DFT results

a PbSb2O6-type strontium metaantimonate(0001) slab was studied in DFT-r2SCAN, where its specific surface energy equals 0.92 J/m^2.
The (13-2) surface of BaW2O6 (C2/m) was studied in DFT-r2SCAN, where its specific surface energy equals 0.68 J/m^2.
ordered Hf0.75Zr0.25O2 (I-42m) was studied in DFT-r2SCAN, where its modulus of rigidity (G) equals 63 GPa and its Young modulus equals 171 GPa.
Within HSE06, on the structure from r2SCAN, rock-salt CaSe (Fm-3m) is found to have a high-frequency dielectric constant (HSE06) of 4.97. In experiments on it, the electronic permittivity is 5.04 (rock-salt).